Computed values

Q: What does HISS give for a Ga dangling bond (backed by two As and one O) with Ge in place of the Ga near the interface of Al2O3 on cation-terminated In0.5Ga0.5As(001) (0.4 Å into the In0.5Ga0.5As from interface 1, the upper cation-terminated (001) face of In0.5Ga0.5As against Al2O3) (remark: one site in one model; a hybrid's energy for a metal is a doubtful reference; not checked against measurements)?
A: The passivation reaction energy (negative if exothermic) exchanging atoms with Ge and α-Ga (Fermi level at mid-gap of In0.5Ga0.5As) is 0.85 eV.